Simulation summary

| compound | symmetry | case | method | remark | ¹⁷⁷Hf isotropic hyperfine parameter a_iso [MHz] | dipolar ¹⁷⁷Hf hyperfine coupling constant T (A∥ = a_iso + 2T) [MHz] |
|---|---|---|---|---|---|---|
| monoclinic hafnium dioxide | P21/c | complex of a calcium atom occupying a hafnium lattice site and a silicon atom occupying a hafnium lattice site, charge -1, spin 1/2, about C1 symmetry, nucleus: Hf with 7 O at 2.05 to 2.23 Å, 3.1 Å from the atom with the most spin | DD-PBE0 on HSE06 geometries | this charge is never the stable one; the isotropic part lacks core polarization | -9.16 | -0.44 |